Calculated properties

HSE06 run on Zr₂CoAl₈ [P4/mmm], neutral vacant Al site (Va_{Al}) (site 3 of 3), 33-atom cell, from the pure elements (remark: doubtful: it includes the strain energy of another functional's geometry) finished: energy of formation = 2.0 eV
r2SCAN run on Y2Ni4GeSb3 [P-4m2], As substituting for Sb (4-fold site), 1 in 12 finished: substitution energy = -0.7 eV
HSE06 run on Ga₅As₄Sb [I-4] finished: theoretical maximum gap around the Fermi energy = 1.113 eV, theoretical highest occupied to lowest unoccupied eigenvalue gap = 1.113 eV
PBEsol run on Ti₃Co [Imm2], (1 0 0) facet, 5.7 Å film finished: average nearest-neighbor distance = 2.316 angstrom, slab thickness d between the centres of the outermost atoms = 4.342 angstrom, smallest interatomic separation = 2.248 angstrom
r2SCAN run on 2H-GaAs, In on the Ga site (In_{Ga}), 1 in 18 finished: substitution energy = 0.3 eV
HSE12s run on Si₄C [I4₁/amd], (1 1 0) facet, 9.9 Å film (remark: doubtful: it includes the strain energy of another functional's geometry) finished: specific surface energy = 1.3 J m-2
LDA run on KLa2TaO6 [C2/m], Cl substituting for O (site 1 of 4), 1 in 24 finished: total magnetic moment per cell = 1 μ_B, maximum spin magnetic moment on a single atom = 0.086 μ_B
OFR2 run on PtCoO₂ delafossite, Sn on the Co site (Sn_{Co}), 1 in 7 (remark: doubtful: it includes the strain energy of another functional's geometry) finished: substitution energy = 1.4 eV
r2SCAN+rVV10 run on Ba₃SrCu₂As₂O₂ [Pm] finished: enthalpy of formation = -1.6 eV/atom
r2SCAN+rVV10 run on TiMo₃Te₈ [Pmm2], I on the Te site (I_{Te}) (site 3 of 4), 1 in 16 finished: unit cell dimension a = 3.575 angstrom, lattice parameter b = 14.07 angstrom, cell length c = 6.247 angstrom, mean distance between the dopant and its 3 nearest neighbours = 2.790 angstrom, volume change per atom = 0.683 %
r2SCAN+rVV10 run on Nb3CN2 [R32], neutral N-on-C antisite, 48-atom cell finished: electronic DOS in a window of about ±0.4 eV centered on the Fermi energy = 0.338 states/eV per atom
LDA run on Mn₂Co₃Al [Cmmm], (0 1 0) facet, 11.9 Å film (remark: doubtful: it includes the strain energy of another functional's geometry) finished: specific surface energy = 3.5 J m-2
r2SCAN+SOC run on CdInAsS [R3m], (11-20) facet, 10.6 Å film (remark: doubtful: it includes the strain energy of another functional's geometry) finished: specific surface energy = 0.5 J m-2
HISS run on Cu₃Au₅In [Imm2] finished: electronic DOS in a window of about ±0.4 eV centered on the Fermi energy = 0.241 states/eV per atom, energy relative to the composition-weighted average of Cu₈In and Au₈In in their I4/mmm forms = -43.01 meV atom⁻¹
r2SCAN+D3(BJ)-ATM+SOC run on In₃Ga₃Se₈ [R-3m], S on the Se site (S_{Se}) (next to 2 Ga and 2 In), 1 in 16 (remark: doubtful: it includes the strain energy of another functional's geometry) finished: substitution energy = -0.2 eV
LDA run on SrYPb₆ [Fm-3m], neutral antisite Sr on the Y sublattice (Sr_{Y}), 32-atom cell finished: electronic DOS in a window of about ±0.4 eV centered on the Fermi energy = 0.435 states/eV per atom
HISS run on TlCrOsO₆ [P312], (11-20) facet, 10.2 Å film finished: electron affinity χ = 6.5 eV
HSE06 run on Nb₁₀Ge₇ [P-31m], (10-11) facet, 8.4 Å film finished: vacuum work function = 3.9 eV
PBEsol run on Ca₃In₂As₄ [C2/m] (remark: doubtful) finished: harmonic mean of the directional hole effective masses = 0.209 m_0
r2SCAN+SOC run on Zr3Fe2Si3 [Cmcm], Sn substituting for Si (next to 2 Fe and 7 Zr), 1 in 18 finished: electronic DOS in a window of about ±0.4 eV centered on the Fermi energy = 0.753 states/eV per atom
r2SCAN run on AlSiO₃, slab model of the (10-10) surface, about 8 Å thick (on the ordered crystal's own axes), with Se for the outermost O finished: electron affinity χ = 2.5 eV
PBEsol run on fergusonite YNbO4 [C2/c], Ba substituting for Nb, 1 in 4 finished: unit cell dimension a = 7.398 angstrom, lattice parameter b = 11.21 angstrom, cell length c = 5.321 angstrom, mean distance between the dopant and its 4 nearest neighbours = 2.514 angstrom, volume change per atom = 7.246 %
r2SCAN run on GaB₃N₃P [P3m1], (11-20) facet, 7.2 Å film finished: E_vac − E_VBM = 4.8 eV
r2SCAN run on B₅P₂AsSb₂ [C2], (1 0 0) facet, 11.5 Å film finished: specific surface energy = 1.9 J m-2
r2SCAN run on Pd₂InSb [P-6m2], Si on the Sb site (Si_{Sb}), 1 in 8 finished: unit cell dimension a = 4.067 angstrom, cell length c = 5.562 angstrom, mean distance between the dopant and its 6 nearest neighbours = 2.534 angstrom, volume change per atom = -1.528 %
PBEsol run on CuGeSiP₃ [Cm] finished: V/N = 18 Å3/atom
vdW-DF-C09 run on RhCu₅ [Cmmm], (1 0 0) facet, 3.7 Å film (remark: doubtful: it includes the strain energy of another functional's geometry) finished: specific surface energy = 2.4 J m-2
PBEsol run on Sc6SeS5 [C2/m], (010) surface, 5.5 Å film finished: vacuum work function = 2.9 eV
mTASK run on BeZnS2 [Pmc21], (010) surface, 18.8 Å film finished: electron affinity χ = 1.5 eV
LDA run on Li₄MgZnCd₂As₄ [I-42m] finished: bulk elastic modulus = 60 GPa
optB88-vdW run on LaTe2S [Cmcm], sheet, 1 layer (remark: doubtful) finished: vacuum work function = 5.2 eV
SevenNet-l3i5+D3(BJ) (machine-learned potential) run on LiAlPb₂O₆ [R3], neutral vacant Pb site (Va_{Pb}) (site 1 of 2), 40-atom cell, from the pure elements finished: energy of formation = 8.1 eV